* bare Co(0001), surface Co atom (bonded to H and 9 Co; level with the adsorbate-free surface's top heavy atom; one of 2 alike) beside reacted Si2H6 (split into H4Si2 (on Co) and 2 × H (on Co)), coverage 1.19 per nm²: r²SCAN ΔSCF on r²SCAN+rVV10 geometries (remark: its lab check passed, but had no case like this; its calibration, in a metal, may not carry over; other products may be lower; about the mean of a spin-split line) Co 2p3/2 core-electron binding energy (CEBE) from EF on a scale anchored to one measured line 778.39 eV
* bare CoSi2(111), ending in a Si-Co-Si trilayer, surface Co atom (bonded to 7 Si, and to As of the adsorbate; 0.4 Å below the adsorbate-free surface's top heavy atom) beside intact adsorbed AsH3, coverage 0.91 per nm²: RPBE ΔSCF on r²SCAN+rVV10 geometries (remark: its lab check passed, but had no case like this; its calibration, in a metal, may not carry over) Co 2p3/2 core-electron binding energy (CEBE) from EF on a scale anchored to one measured line 778.52 eV